Calculated properties

Within r2SCAN meta-GGA, V₄CoIr₃ (#139) is found to have a shear modulus of 113 GPa, a Young's modulus of 295 GPa, a Poisson ratio of 0.30, a density of 13.1 g/cm³, a hydrostatic bulk modulus of 248 GPa and a universal anisotropy index of 0.82.
La3AsO3 (R-3) was studied in r2SCAN meta-GGA, where its shear modulus equals 39.1 GPa, its Young's modulus equals 101 GPa, its Poisson ratio equals 0.30, its density equals 5.71 g/cm³, its hydrostatic bulk modulus equals 82.6 GPa and its universal anisotropy index equals 0.27.